Task: estimate the PBEsol result for B2 ScAg (Pm-3m).
Answer: highest phonon frequency at q = 0 for the cell used in the calculation 209.3 cm^-1, Poisson's ratio νH in the Hill approximation 0.342, polycrystalline P-wave velocity 4.542 km/s, shear sound speed (polycrystalline) 2.227 km/s and elastic Debye temperature θD 277.3 K